Calculated properties

Compound; Space group; Functional; Magnetic moment per atom [Bohr magnetons per atom]
rhombohedral CaO₂Sc; R-3m; r2SCAN meta-GGA; 0.00
tetragonal ordered TlI₁.₅Br₀.₅; I4mm; r2SCAN+rVV10; 0.00
Os2Ir3PtBe3; I4mm; r2SCAN meta-GGA; 0.00
rhombohedral Hg₇Sb₂; R-3m; r2SCAN+rVV10; 0.00
tetragonal rubidium metaarsenite (RbAsO₂); I-4; DFT (PBEsol); 0.00
tetragonal La₅ThTl₂; P4/mmm; DFT (PBEsol); 0.00
hexagonal InPdSc; P-62m; r2SCAN meta-GGA; 0.00
tetragonal CuNa₅O₂Te; P4/mmm; DFT (PBEsol); 0.00
tetragonal Cu₂Ge₂MgZn; P4/nmm; r2SCAN meta-GGA; 0.00
tetragonal Ir₃Lu₂Sc; P4/mmm; r2SCAN meta-GGA; 0.00
wurtzite cadmium telluride; P6₃mc; r2SCAN meta-GGA; 0.00
trigonal Ni₂SbTe₂; P-3m1; r2SCAN+rVV10; 0.00
TiMoC2; P63/mmc; r2SCAN meta-GGA; 0.00
Sn4AsSe3; Pm-3m; r2SCAN meta-GGA; 0.00
monoclinic I₂Pb₃Te₂; C2/m; r2SCAN+rVV10; 0.00
orthorhombic BaCd₂; Imma; rev-vdW-DF2; 0.00
BiNi3Se6; R-3; r2SCAN meta-GGA; 0.00
rock-salt MgSe; Fm-3m; r2SCAN+rVV10; 0.00
tetragonal Na₂S₄SiZn; I-4; DFT (PBEsol); 0.00
trigonal HgNa₂Sb₂Sr; P3m1; r2SCAN+rVV10; 0.00
tetragonal BiNaTe₂; I4₁/amd; r2SCAN+rVV10; 0.00
Pb3SF4; P2/m; DFT (PBEsol); 0.00
Ti2CN; Fd-3m; r2SCAN meta-GGA; 0.00
trigonal AcLaO₃; P3m1; r2SCAN meta-GGA; 0.00